Calculated properties

When gaseous IrHCl2 (name: dichlorohydridoiridium) is calculated with ωB97X-D3(BJ), the zero-point energy EZP is 0.252 eV.